compound & case & method & remark & highest temperature of the ALD window, scanned from 50 to 400 °C [°C] \\
\hline
thermally activated ALD of rhodium on Rh(211) with [RhCp(η4-butadiene)] in the first half-cycle and NH$_3$ in the second & doses: 10 Pa for 2 s then 100 Pa for 10 s, with 5 s purges & a mean-field microkinetic model on rev-vdW-DF2 (worse than guessing on published processes) & this model missed its lab check; every site acts as a step edge in the model; the precursor already loosens a ligand as it lands; the model has no sink for the precursor's carbon, so any that stays limits growth; no sign that the precursor is stable; rests on which adsorbates are assumed to crowd each other; the precursor may go on decomposing, so the real window may end far lower; the film may be impure & 400 \\